Computed values

Compound  Symmetry  System  Method  Remark  Result
monoclinic FeNi3B2  C2, monoclinic  neutral nickel vacancy (V_Ni) (next to 4 B, 4 Fe and 7 Ni), 36-atom cell  r2SCAN meta-GGA  -  density of states within about 0.4 eV of the Fermi level 0.569 states/eV per atom; spin polarisation near the Fermi level -30.53 %; net spin moment of the cell 17.25 μB; largest spin moment on one atom 2.695 μB
tetragonal HfV2Ga4  I4/mmm, tetragonal  neutral hafnium vacancy (Vac_Hf), 28-atom cell  HSE06 hybrid DFT  -  density of states within about 0.4 eV of the Fermi level 0.339 states/eV per atom
cubic VCrFe2  F-43m, cubic  -  WC  -  density of states within about 0.4 eV of the Fermi level 1.077 states/eV per atom; spin polarisation near the Fermi level 23.42 %; largest spin moment on one atom 1.788 μB
tetragonal MnPd9Ga2  P4/mmm, tetragonal  neutral palladium vacancy (V_Pd) (site 3 of 4), 48-atom cell  r2SCAN+rVV10  not the ground state  density of states within about 0.4 eV of the Fermi level 0.719 states/eV per atom; spin polarisation near the Fermi level -1.57 %; largest spin moment on one atom 4.220 μB
rhombohedral Mg5Zn  R32, rhombohedral  neutral magnesium-on-zinc antisite defect (Mg_Zn), 48-atom cell  HSE06 hybrid DFT  doubtful  density of states within about 0.4 eV of the Fermi level 0.283 states/eV per atom
tetragonal Ni4AuGa3  P4/mmm, tetragonal  neutral gold-on-gallium antisite defect (Au_Ga) (site 1 of 3), 32-atom cell  optB88-vdW  -  density of states within about 0.4 eV of the Fermi level 0.478 states/eV per atom
orthorhombic TaNb2ReS8  Imm2, orthorhombic  -  r2SCAN+rVV10  -  density of states within about 0.4 eV of the Fermi level 0.379 states/eV per atom
hexagonal UIrSn  P-62m, hexagonal  iridium-site iron (Fe_Ir) (next to 6 Sn and 3 U), 16.7% Fe  r2SCAN meta-GGA  doubtful  density of states within about 0.4 eV of the Fermi level 0.861 states/eV per atom; spin polarisation near the Fermi level 66.94 %; largest spin moment on one atom 2.225 μB